First-principles data

| Compound | Symmetry | Case | Method | Remark | Seebeck coefficient (1e+18 cm⁻³ doping, 600 K) [μV/K] | Seebeck coefficient (1e+19 cm⁻³ doping, 600 K) [μV/K] | Seebeck coefficient (1e+20 cm⁻³ doping, 600 K) [μV/K] | Seebeck coefficient (1e+21 cm⁻³ doping, 600 K) [μV/K] |
|---|---|---|---|---|---|---|---|---|
| Y2Ti2O7 | #12 | electrons | r2SCAN + SOC | The electrons are so heavy that they may hop rather than move in bands, which the calculation assumes | -864 | -666 | -467 | -268 |
| Al2SiSe | #122 | holes | HSE06 + SOC | - | 712 | 514 | 318 | 139 |